DFT results

When KPtPS₄ (I4/mcm) is calculated with r2SCAN+rVV10, the mean Bader basin volume (K) is 20.6 Å³, the mean Bader basin volume (Pt) is 26.3 Å³, the mean Bader basin volume (P) is 10.9 Å³ and the mean Bader basin volume (S) is 29.2 Å³.

We ran r2SCAN on Ca₆CuIn₅ (Cmmm) and found that its mean Bader basin volume (Ca) is 15.5 Å³, its mean Bader basin volume (Cu) is 32.7 Å³ and its mean Bader basin volume (In) is 40.5 Å³.

When Nb₁₃Ru₃ (Amm2) is calculated with r2SCAN, the mean Bader basin volume (Nb) is 16.5 Å³ and the mean Bader basin volume (Ru) is 19.8 Å³.

We ran r2SCAN on CaZr₂H₇ (I4mm) and found that its mean Bader basin volume (Ca) is 12.1 Å³, its mean Bader basin volume (Zr) is 13.9 Å³ and its mean Bader basin volume (H) is 7.3 Å³.

We ran r2SCAN on Cu₂Si (Cm) and found that its mean Bader basin volume (Cu) is 11.5 Å³ and its mean Bader basin volume (Si) is 13.4 Å³.

We ran r2SCAN on LaNiHf2N4 (Cmcm) and found that its mean Bader basin volume (La) is 17.7 Å³, its mean Bader basin volume (Ni) is 9.7 Å³, its mean Bader basin volume (Hf) is 10.7 Å³ and its mean Bader basin volume (N) is 12.8 Å³.

When LaCrSe₃ (Pnma) is calculated with r2SCAN, the mean Bader basin volume (La) is 21.0 Å³, the mean Bader basin volume (Cr) is 10.9 Å³ and the mean Bader basin volume (Se) is 27.4 Å³.

We ran r2SCAN on NiInTiS₃ (P2₁/m) and found that its mean Bader basin volume (Ni) is 11.2 Å³, its mean Bader basin volume (In) is 25.3 Å³, its mean Bader basin volume (Ti) is 9.1 Å³ and its mean Bader basin volume (S) is 23.8 Å³.

When Mn₅CrO₁₂ (C2/m) is calculated with r2SCAN+U+rVV10, the mean Bader basin volume (Mn) is 6.8 Å³, the mean Bader basin volume (Cr) is 6.8 Å³ and the mean Bader basin volume (O) is 12.3 Å³.

We ran r2SCAN+rVV10 on KTlCdCl₆ (P312) and found that its mean Bader basin volume (K) is 21.6 Å³, its mean Bader basin volume (Tl) is 17.6 Å³, its mean Bader basin volume (Cd) is 15.8 Å³ and its mean Bader basin volume (Cl) is 33.5 Å³.

We ran r2SCAN on Y₂In₉Sn (P4/mmm) and found that its mean Bader basin volume (Y) is 17.6 Å³, its mean Bader basin volume (In) is 26.8 Å³ and its mean Bader basin volume (Sn) is 27.2 Å³.

We ran r2SCAN on BaAl₂Ge₂ (I4/mmm) and found that its mean Bader basin volume (Ba) is 26.2 Å³, its mean Bader basin volume (Al) is 15.4 Å³ and its mean Bader basin volume (Ge) is 29.7 Å³.

We ran r2SCAN+rVV10 on La₄IrS₃ (I4/mmm) and found that its mean Bader basin volume (La) is 22.2 Å³, its mean Bader basin volume (Ir) is 33.9 Å³ and its mean Bader basin volume (S) is 28.4 Å³.

When BaMgBe2(BO3)2F2 (P-3c1) is calculated with r2SCAN, the mean Bader basin volume (Ba) is 21.8 Å³, the mean Bader basin volume (Mg) is 4.7 Å³, the mean Bader basin volume (Be) is 1.4 Å³, the mean Bader basin volume (B) is 1.5 Å³, the mean Bader basin volume (O) is 13.8 Å³ and the mean Bader basin volume (F) is 12.6 Å³.

We ran r2SCAN on YbB₂O₄Cl (P1̄) and found that its mean Bader basin volume (Yb) is 13.2 Å³, its mean Bader basin volume (B) is 1.5 Å³, its mean Bader basin volume (O) is 14.1 Å³ and its mean Bader basin volume (Cl) is 28.4 Å³.

When V₁₁Fe (Immm) is calculated with r2SCAN, the mean Bader basin volume (V) is 12.8 Å³ and the mean Bader basin volume (Fe) is 15.9 Å³.

We ran r2SCAN+rVV10 on C₁₂H₁₄CoN₄O₄S₂ (P1̄) and found that its mean Bader basin volume (Co) is 9.1 Å³, its mean Bader basin volume (C) is 11.0 Å³, its mean Bader basin volume (O) is 15.3 Å³, its mean Bader basin volume (N) is 13.3 Å³, its mean Bader basin volume (H) is 4.7 Å³ and its mean Bader basin volume (S) is 33.3 Å³.

We ran r2SCAN+rVV10 on KHgSbS₃ (C2/c) and found that its mean Bader basin volume (K) is 20.6 Å³, its mean Bader basin volume (Hg) is 23.5 Å³, its mean Bader basin volume (Sb) is 26.3 Å³ and its mean Bader basin volume (S) is 29.3 Å³.

When Bi₄O₇ (P1̄) is calculated with r2SCAN, the mean Bader basin volume (Bi) is 17.6 Å³ and the mean Bader basin volume (O) is 14.5 Å³.

When MnAl₂Te₄ (I4̄) is calculated with r2SCAN+rVV10, the mean Bader basin volume (Mn) is 17.2 Å³, the mean Bader basin volume (Al) is 8.6 Å³ and the mean Bader basin volume (Te) is 46.4 Å³.

When CrPt₂Au (P4/mmm) is calculated with r2SCAN, the mean Bader basin volume (Cr) is 10.0 Å³, the mean Bader basin volume (Pt) is 17.5 Å³ and the mean Bader basin volume (Au) is 16.8 Å³.

We ran r2SCAN+rVV10 on C₁₀H₂₀O₇ (P1̄) and found that its mean Bader basin volume (C) is 6.7 Å³, its mean Bader basin volume (H) is 4.6 Å³ and its mean Bader basin volume (O) is 15.4 Å³.

When CaUF₆ (Fm3̄m) is calculated with r2SCAN+U, the mean Bader basin volume (Ca) is 12.0 Å³, the mean Bader basin volume (U) is 17.8 Å³ and the mean Bader basin volume (F) is 18.4 Å³.

When TiNi9Sn2 (P4/mmm) is calculated with r2SCAN, the mean Bader basin volume (Ti) is 8.9 Å³, the mean Bader basin volume (Ni) is 11.9 Å³ and the mean Bader basin volume (Sn) is 14.7 Å³.